DFT results

Crystal, Case, Method, Remark, Result
cluster of 2 niobium atoms on the otherwise adsorbate-free (110) face of rutile TiO2, "lowest-energy geometry found, no chemical reaction with the support", r2SCAN+rVV10, this method missed its lab check; rests on an intact structure that is metastable against reacting with the surface; its magnetic state differs between methods; depends on the slab's thickness, Eb = [n E_adatom/slab − E_cluster/slab − (n − 1) E_slab]/n 0.36 eV; energy to remove one atom from the cluster as an isolated adatom 0.73 eV; per-atom energy with the bulk metal as zero 1.67 eV; energy released per atom on forming the adsorbed cluster from free gas-phase atoms (positive if exothermic) 5.09 eV
Pd_6/m-HfO2(-111) with 2.3 terminal OH/nm² and 2.3 bridging OH/nm², "lowest-energy geometry found, no chemical reaction with the support", HSE06+D3(BJ)//r2SCAN+rVV10, the same calculation in r2SCAN+rVV10 missed its lab check, Eb = [n E_adatom/slab − E_cluster/slab − (n − 1) E_slab]/n 0.19 eV; energy released per atom on forming the adsorbed cluster from free gas-phase atoms (positive if exothermic) 2.36 eV; energy required to break up into separate 4- and 2-atom clusters on the surface 1.24 eV
Re_2/hydroxylated α-Al2O3(0001) with 15.3 μ-OH per nm², "lowest-energy geometry found, no chemical reaction with the support", r2SCAN+rVV10, this method missed its lab check, Eb = [n E_adatom/slab − E_cluster/slab − (n − 1) E_slab]/n 1.65 eV; energy to remove one atom from the cluster as an isolated adatom 3.29 eV; per-atom energy with the bulk metal as zero 5.53 eV; energy released per atom on forming the adsorbed cluster from free gas-phase atoms (positive if exothermic) 2.43 eV
"2-atom Al cluster on clean Ge(100), p(2×2) asymmetric-dimer reconstruction", "lowest-energy geometry found, no chemical reaction with the support", HSE06+D3(BJ)//r2SCAN+rVV10, the same calculation in r2SCAN+rVV10 missed its lab check; may include a change of the surface itself; the intact adatom is only metastable, Eb = [n E_adatom/slab − E_cluster/slab − (n − 1) E_slab]/n 0.69 eV; energy to remove one atom from the cluster as an isolated adatom 1.37 eV
"a 2-atom Nb cluster on TiN(111), with a full layer of F in the places of the next N", "lowest form found, including any reaction with the surface", RPBE, "the same calculation in r2SCAN+rVV10 missed its lab check; it reacts with the surface, and a lower structure may well be missing; an idealized termination", Eb = [n E_adatom/slab − E_cluster/slab − (n − 1) E_slab]/n 1.26 eV; per-atom energy with the bulk metal as zero 2.56 eV; energy released per atom on forming the adsorbed cluster from free gas-phase atoms (positive if exothermic) 3.83 eV
"Ta_6 cluster on α-cristobalite SiO2(101) (2.4 OSiMe3/nm², 2.4 OH/nm²)", "lowest-energy geometry found, no chemical reaction with the support", r2SCAN+rVV10, this method missed its lab check; an atom lies within the surface; may include a change of the surface itself; rests on an intact structure that is metastable against reacting with the surface, Eb = [n E_adatom/slab − E_cluster/slab − (n − 1) E_slab]/n 4.29 eV; energy to remove one atom from the cluster as an isolated adatom 5.31 eV
a 3-atom Sb cluster on bare InP(110), "lowest form found, unreacted with the surface", r2SCAN+rVV10, this method missed its lab check, Eb = [n E_adatom/slab − E_cluster/slab − (n − 1) E_slab]/n 0.56 eV; energy to remove one atom from the cluster as an isolated adatom 0.99 eV; energy released per atom on forming the adsorbed cluster from free gas-phase atoms (positive if exothermic) 2.58 eV
a 5-atom Pt cluster on bare wurtzite ZnO(10-10), "lowest form found, unreacted with the surface", rev-vdW-DF2, the same calculation in r2SCAN+rVV10 missed its lab check; the intact adatom is only metastable, Eb = [n E_adatom/slab − E_cluster/slab − (n − 1) E_slab]/n 1.34 eV
supported Pt_4 cluster on a single layer of MoTe2, "lowest-energy geometry found, no chemical reaction with the support", HSE06+D3(BJ)//r2SCAN+rVV10, the same calculation in r2SCAN+rVV10 missed its lab check, Eb = [n E_adatom/slab − E_cluster/slab − (n − 1) E_slab]/n 0.41 eV; energy released per atom on forming the adsorbed cluster from free gas-phase atoms (positive if exothermic) 4.03 eV; energy required to break up into separate 2- and 2-atom clusters on the surface 1.70 eV
IrO2(110)-supported W_6 cluster (bare support), "lowest-energy geometry found, no chemical reaction with the support", r2SCAN+rVV10, "this method missed its lab check; may include a change of the surface itself; a larger cell may hold a lower, longer shape; rests on an intact structure that is metastable against reacting with the surface; the thin slab distorts", Eb = [n E_adatom/slab − E_cluster/slab − (n − 1) E_slab]/n 0.28 eV; energy to remove one atom from the cluster as an isolated adatom -0.16 eV; per-atom energy with the bulk metal as zero 1.20 eV; energy released per atom on forming the adsorbed cluster from free gas-phase atoms (positive if exothermic) 7.16 eV; energy required to break up into separate 4- and 2-atom clusters on the surface -0.35 eV; energy required to break up into separate 3- and 3-atom clusters on the surface 0.06 eV
supported Re_5 cluster on a single layer of MoSe2, "lowest-energy geometry found, no chemical reaction with the support", rev-vdW-DF2, the same calculation in r2SCAN+rVV10 missed its lab check; rests on an intact structure that is metastable against reacting with the surface, Eb = [n E_adatom/slab − E_cluster/slab − (n − 1) E_slab]/n 3.22 eV; energy to remove one atom from the cluster as an isolated adatom 4.48 eV; energy required to break up into separate 3- and 2-atom clusters on the surface 5.16 eV
supported Ru_3 cluster on W(110) with a half-monolayer (2×1) adlayer of O in 3-fold hollows, "putative ground state, reactive adsorption included", r2SCAN+rVV10, "this method missed its lab check; may include a change of the surface itself; it reacts with the surface, and a lower structure may well be missing", Eb = [n E_adatom/slab − E_cluster/slab − (n − 1) E_slab]/n 0.26 eV
TiC(100)-supported Mn_5 cluster (bare support), "lowest-energy geometry found, no chemical reaction with the support", r2SCAN+rVV10, this method missed its lab check, Eb = [n E_adatom/slab − E_cluster/slab − (n − 1) E_slab]/n 0.91 eV; energy to remove one atom from the cluster as an isolated adatom 1.34 eV; energy released per atom on forming the adsorbed cluster from free gas-phase atoms (positive if exothermic) 2.88 eV; energy required to break up into separate 3- and 2-atom clusters on the surface 1.53 eV
4-atom Mg cluster on bare β-Si3N4(0001), "lowest-energy geometry found, no chemical reaction with the support", HSE06+D3(BJ)//r2SCAN+rVV10, "the same calculation in r2SCAN+rVV10 missed its lab check; the intact adatom is only metastable; the surface is metastable, as it has a lower form", Eb = [n E_adatom/slab − E_cluster/slab − (n − 1) E_slab]/n -0.06 eV
a 4-atom In cluster on Pt(111), "lowest form found, unreacted with the surface", r2SCAN+rVV10, this method missed its lab check; the program warned about an electronic state, Eb = [n E_adatom/slab − E_cluster/slab − (n − 1) E_slab]/n -0.10 eV; energy to remove one atom from the cluster as an isolated adatom -0.18 eV; energy released per atom on forming the adsorbed cluster from free gas-phase atoms (positive if exothermic) 4.07 eV; energy required to break up into separate 2- and 2-atom clusters on the surface -0.20 eV
MgO(100)-supported Nb_3 cluster (bare support), "lowest-energy geometry found, no chemical reaction with the support", r2SCAN+rVV10, this method missed its lab check, Eb = [n E_adatom/slab − E_cluster/slab − (n − 1) E_slab]/n 1.83 eV; energy to remove one atom from the cluster as an isolated adatom 2.42 eV; per-atom energy with the bulk metal as zero 3.27 eV; energy released per atom on forming the adsorbed cluster from free gas-phase atoms (positive if exothermic) 3.49 eV